Computed values

Compound & System & Method & Remark & Segregation energy at the most stable site, relative to a substitutional site in bulk Si (negative = favorable segregation) [eV] \\
\hline
As substituting for Si at the Σ19 (331)[1-10] symmetric tilt grain boundary in diamond-cubic Si & q = 0, areal solute density of 1 per 0.97 nm² & HSE06 & not checked against measurements; a carrier is delocalized, so it depends on the cell's size & -0.24 \\